Simulation summary

| Formula | Method | Remark | Mean Born effective charge (BEC) on aluminum atoms [e] | Mean Born effective charge (BEC) on hafnium atoms [e] | Mean Born effective charge (BEC) on oxygen atoms [e] |
|---|---|---|---|---|---|
| a-Hf0.78Al0.22O1.89 | r²SCAN+rVV10 | a learned potential made the glass | 3.05 | 4.90 | -2.38 |